DD-RSH-CAM run on cubic BAs in F-43m, interstitial Fe (remark: a lower state may be missing; less sure for a partly filled d or f shell; this method missed its lab check) finished: (+1/0) level relative to the valence band maximum = 1.19 eV, (+1/0) level's depth below the conduction band minimum = 0.60 eV